We ran TM on TiAgAuGa (space group P4/nmm) (remark: doubtful: it includes the strain energy of another functional's geometry) and found that its TiAu$_2$Ga–TiAg$_2$Ga mixing energy (P4/mmm endmembers as reference) is -14.63 meV/atom.